r²SCAN+rVV10 run on Na2PbI4 (sodium lead iodide) in #65 finished: root mean square displacement (RMSD) of Na along the crystallographic a axis at 298 K = 0.180 angstrom, √⟨u_b²⟩ of Na at 298 K = 0.188 angstrom, rms vibrational amplitude of sodium in the c direction at 298 K = 0.175 angstrom, root mean square displacement (RMSD) of Pb along the crystallographic a axis at 298 K = 0.165 angstrom, √⟨u_b²⟩ of Pb at 298 K = 0.155 angstrom, rms vibrational amplitude of lead in the c direction at 298 K = 0.141 angstrom
r2SCAN run on Ba3O26Si4Ta6 in #189 finished: rms vibrational amplitude of oxygen in the c direction at 298 K = 0.085 angstrom, O RMS displacement ⊥ c at 298 K = 0.089 angstrom
r2SCAN run on KLiTmF5 in P21/c finished: root mean square displacement (RMSD) of K along the crystallographic a axis at 298 K = 0.112 angstrom, √⟨u_b²⟩ of K at 298 K = 0.112 angstrom, rms vibrational amplitude of potassium in the c direction at 298 K = 0.114 angstrom, root mean square displacement (RMSD) of Li along the crystallographic a axis at 298 K = 0.122 angstrom, √⟨u_b²⟩ of Li at 298 K = 0.119 angstrom, rms vibrational amplitude of lithium in the c direction at 298 K = 0.124 angstrom
r²SCAN+U run on Mg2NiNb2O8 in C2/c finished: root mean square displacement (RMSD) of Nb along the crystallographic a axis at 298 K = 0.062 angstrom, √⟨u_b²⟩ of Nb at 298 K = 0.063 angstrom, rms vibrational amplitude of niobium in the c direction at 298 K = 0.059 angstrom, root mean square displacement (RMSD) of O along the crystallographic a axis at 298 K = 0.079 angstrom, √⟨u_b²⟩ of O at 298 K = 0.076 angstrom, rms vibrational amplitude of oxygen in the c direction at 298 K = 0.074 angstrom
r2SCAN run on Ba2FO3Rh in #129 finished: rms vibrational amplitude of barium in the c direction at 298 K = 0.084 angstrom, Ba RMS displacement ⊥ c at 298 K = 0.084 angstrom, rms vibrational amplitude of rhodium in the c direction at 298 K = 0.081 angstrom, Rh RMS displacement ⊥ c at 298 K = 0.059 angstrom, rms vibrational amplitude of oxygen in the c direction at 298 K = 0.099 angstrom, O RMS displacement ⊥ c at 298 K = 0.095 angstrom
r2SCAN run on YBiMg2O6 (yttrium bismuth magnesium oxide) in #146 finished: rms vibrational amplitude of oxygen in the c direction at 298 K = 0.082 angstrom, O RMS displacement ⊥ c at 298 K = 0.076 angstrom
r2SCAN run on beryllia in #136 finished: rms vibrational amplitude of beryllium in the c direction at 298 K = 0.062 angstrom, Be RMS displacement ⊥ c at 298 K = 0.066 angstrom, rms vibrational amplitude of oxygen in the c direction at 298 K = 0.055 angstrom, O RMS displacement ⊥ c at 298 K = 0.059 angstrom
r2SCAN run on orthorhombic magnesium germanium nitride finished: root mean square displacement (RMSD) of N along the crystallographic a axis at 298 K = 0.066 angstrom, √⟨u_b²⟩ of N at 298 K = 0.064 angstrom, rms vibrational amplitude of nitrogen in the c direction at 298 K = 0.067 angstrom
r²SCAN+rVV10 run on stannite Cu2HgSnTe4 finished: rms vibrational amplitude of tellurium in the c direction at 298 K = 0.115 angstrom, Te RMS displacement ⊥ c at 298 K = 0.116 angstrom
r2SCAN run on YCu2O4 in C2/c finished: root mean square displacement (RMSD) of O along the crystallographic a axis at 298 K = 0.078 angstrom, √⟨u_b²⟩ of O at 298 K = 0.066 angstrom, rms vibrational amplitude of oxygen in the c direction at 298 K = 0.077 angstrom
r²SCAN+rVV10 run on Cs3AlTe3 (cesium aluminum telluride) in #14 finished: root mean square displacement (RMSD) of Te along the crystallographic a axis at 298 K = 0.171 angstrom, √⟨u_b²⟩ of Te at 298 K = 0.177 angstrom, rms vibrational amplitude of tellurium in the c direction at 298 K = 0.164 angstrom
r2SCAN run on ZnSO4·H2O in C2/c finished: root mean square displacement (RMSD) of Zn along the crystallographic a axis at 298 K = 0.092 angstrom, √⟨u_b²⟩ of Zn at 298 K = 0.096 angstrom, rms vibrational amplitude of zinc in the c direction at 298 K = 0.091 angstrom, root mean square displacement (RMSD) of H along the crystallographic a axis at 298 K = 0.164 angstrom, √⟨u_b²⟩ of H at 298 K = 0.165 angstrom, rms vibrational amplitude of hydrogen in the c direction at 298 K = 0.162 angstrom